{"formula": "MgO", "case": "B substituting for Mg, charge 0, spin 1/2, about C3v symmetry, nucleus: Mg with 6 O at 1.96 to 2.13 Å, 4.7 Å from the atom with the most spin, mean of 3 alike", "xc": "r²SCAN on HSE06 geometries", "magnesium-25 quadrupole coupling constant eQV_zz/h [MHz]": -9.03, "spin density integrated over the atom's Voronoi cell [electrons]": 0.004}
{"formula": "wurtzite-type AlN with magnesium substituted on 8.33% and silicon on 8.33% of the cation sites", "case": "(0001) layer biaxially strained by -1%, one Al40Mg4Si4N48 quasirandom cell, no configurational averaging", "xc": "DFT (LDA)", "remark": "not checked against measurements", "piezoelectrically stiffened longitudinal sound velocity along the c axis [km s⁻¹]": 10.97}
{"formula": "dimerized Si(100)-(2×1) slab with one Si–NH2 and one Si–H bond per dimer (all Si–NH2 on the same side of the row)", "case": "band of the Hf-Cl stretch of Cl bonded to Hf (mixed with the motion of the slab's own bonds; the higher in wavenumber of 2 such; one mode per cell) at the reacting site after the step N-H* + HfCl4 → N-HfCl3* + HCl, in-plane cell area of 1.2 nm²", "xc": "r²SCAN+rVV10", "remark": "the product may have lower forms; less sure, as it couples to atoms that were held", "harmonic frequency [cm^-1]": 382, "harmonic frequency of the deuterated isotopologue (D replacing H) [cm^-1]": 376}
{"formula": "β-Si3N4(0001) with 6.0 NH2 and 6.0 NH per nm²", "case": "C atom (in C9H21O3Ti; bonded to 3 H and C; one of 6 alike) of the adsorbed product of the step N-H* + Ti(OiPr)4 → N-Ti(OiPr)3* + iPrOH, coverage 0.67 per nm²", "xc": "PBEsol ΔSCF on r²SCAN+rVV10 geometries", "remark": "its lab check passed, but had no case like this; the product may have lower forms", "binding energy Eb of the carbon 1s level with respect to the vacuum level of the surface without adsorbates (calibrated to one measured line) [eV]": 289.18}
{"formula": "monoclinic Ga2O3", "case": "pair made of an interstitial H atom and Be substituting for Ga, charge +1, at a 4-fold site of Ga, C1 symmetry, local vibrational mode: the highest of 3, mainly a stretch of O-H", "xc": "HSE06 at r²SCAN's lattice", "harmonic vibrational frequency [cm^-1]": 3720}
{"formula": "the reaction Al(CH3)2* → Al(CH3)* + CH3* on Al-terminated RuAl(100)", "xc": "rev-vdW-DF2", "remark": "this method missed its lab check", "intrinsic activation energy of the surface step, from the adsorbed reactant [eV]": 0.60}
{"formula": "Y/Ti co-doped ZrO2 (6.25/3.12 cat.%, antipolar o-phase, Pbca) with 1.56% of its O sites vacant for charge balance", "case": "fully relaxed, single Zr29Y2TiO63 SQS", "xc": "r²SCAN+rVV10", "remark": "not checked against measurements", "E − E_Pca2_1 [meV per formula unit]": -13.3}
{"formula": "one F atom replacing one O atom in amorphous Ga-Zn oxide (Ga:Zn atomic ratio 1:1)", "case": "O site, original bond lengths 1.79 Å (Ga), 1.90 Å (Zn), 1.95 Å (Zn), Fermi energy at the CBM, relative to ½F2 and ½O2", "xc": "DFT (r2SCAN)", "remark": "a learned potential made the glass; not checked against measurements; one site in one model; in a larger cell the conduction band may take its electrons; includes a lasting rearrangement of the glass", "formation energy in charge state -1 [eV]": 0.65}
{"formula": "amorphous In-Ga oxide (In:Ga = 1:2)", "case": "O atom (bonded to 2 In and 1 Ga; 3.90 Å from the defect) at interstitial H (charge -1; as a hydroxyl; nearest metals In at 2.6 Å, In at 2.8 Å, Ga at 2.9 Å, Ga at 3.0 Å and Ga at 3.4 Å)", "xc": "DFT (r2SCAN)", "remark": "such values missed their lab check; a learned potential made the glass; metals trap two of the electrons, and in HSE06 such forms are almost never as stable as charge +1", "¹⁷O C_Q [MHz]": 5.66, "EFG tensor asymmetry": 0.35}
{"formula": "Sc2MgGa2", "sg": "P4/mbm", "case": "structure optimized with r2SCAN", "xc": "HSE06 + Boltzmann transport with a constant relaxation time", "remark": "the same calculation in r2SCAN missed its lab check on Hall coefficients for a constant mean free path", "ordinary low-field Hall coefficient RH for B ∥ a at 295 K (negative for electrons) [×10⁻¹⁰ m³/C]": 2.61, "RH (ordinary, B → 0, B ∥ c, T = 295 K, negative if electron-like) [×10⁻¹⁰ m³/C]": -1.71, "ordinary ⟨RH⟩ (295 K, B → 0, orientation average) [×10⁻¹⁰ m³/C]": 1.17}
{"formula": "amorphous Ti35Al15N50 with one added Rh atom", "case": "largest interstitial voids as initial sites, relaxed, arithmetic mean over sites", "xc": "DFT (r2SCAN)", "remark": "a learned potential made the glass", "Rh Bader charge in the transition state for the lowest-barrier migration hop [e]": -0.67, "volume enclosed by the zero-flux surfaces around Rh at the lowest-barrier hop's saddle point [Å^3]": 20.4, "local magnetic moment of Rh at the transition state of the lowest-barrier jump [Bohr magnetons]": 0.0, "dNN(Rh) at the saddle point of the lowest-barrier hop [Å]": 2.12}
{"formula": "amorphous SiO2 with a surface OH density of 4.1 nm⁻²", "case": "band of the rock of SiH3 bonded to O (2 modes per cell) at the reacting site before the step O-H* + O-SiH3* → (O)2SiH2* + H2 (earlier: SiH3(NiPr2) binds at O-H and loses NiPr2 as HNiPr2), in-plane cell area of 1.5 nm²", "xc": "r²SCAN+rVV10", "remark": "not checked against measurements; one small patch, and a learned potential made the glass; less sure, as it couples to atoms that were held", "infrared band strength per cell for out-of-plane polarisation [km/mol]": 40}
{"formula": "bare NiAl(110)", "case": "N atom (bonded to 2 C and Si, and to Al of the surface) of intact adsorbed SiH3(NMe2), coverage 1.08 per nm²", "xc": "RPBE ΔSCF on r²SCAN+rVV10 geometries", "remark": "not checked against measurements", "core-level N 1s binding-energy shift (relative to N bonded to 2 C and Si in gaseous SiH3(NMe2), after adding the adsorbate-free surface's work function) [eV]": -0.40}
{"formula": "low-density amorphous InGaZnO4 (5.53 g/cm³)", "case": "O atom (neighbours Ga at 1.84 Å (which has 4 O), Ga at 1.86 Å (4 O), Zn at 2.22 Å (5 O)), no defects, quench #1, broadening = 1 eV, energy calibrated to expt. ZnO peak", "xc": "r²SCAN with half a core hole", "remark": "such values missed their lab check; a learned potential made the glass", "O K-edge absorption onset at a cross section of 0.25 Mb [eV]": 532.40, "normalized first moment of the O K-edge XAS spectrum over 528–548 eV [eV]": 538.83, "location of the 1st of 4 maxima in the O K-edge absorption cross-section [eV]": 535.3, "position of the 2nd of 4 oxygen K-edge absorption peaks [eV]": 537.4, "O K-edge XANES peak position (peak 3 of 4) [eV]": 539.6, "O K-edge NEXAFS peak position (4th of 4) [eV]": 545.8}
{"formula": "Cl-for-O substitution in a metal-insulator-metal structure (W(001) electrodes, orthorhombic Hf0.5Zr0.5O2)", "case": "d = 2.3 Å from the electrode's outermost plane, interface 1, 2 Hf + 1 W coordination, 7.5×10¹³ cm^-2", "xc": "hybrid DFT (HSE06)", "remark": "one site in one model", "number of electrons transferred from the defect to the electrode (Bader)": 0.30, "net Bader charge of the Cl atom [e]": -0.78}
{"formula": "clean cubic TaN(100) in a distorted geometry", "case": "surface N atom (bonded to Ta, and to 2 Si of the adsorbate; 1.3 Å above the adsorbate-free surface's top heavy atom) beside reacted trisilylamine (split into SiH2 (on N and Ta), 3 × H (on Ta) and H4NSi2 (on N and Ta)), 0.65 nm⁻² coverage", "xc": "PBEsol ΔSCF on r²SCAN+rVV10 geometries", "remark": "its lab check passed, but had no case like this; the thin slab distorts; the surface is metastable, as it has a lower form; the slab is probably too thin, so it may be 0.4 eV off; other products may be lower", "N 1s binding energy (referenced to the Fermi level, calibrated to one measured line) [eV]": 396.84, "N 1s CLS relative to the substrate component [eV]": -1.80}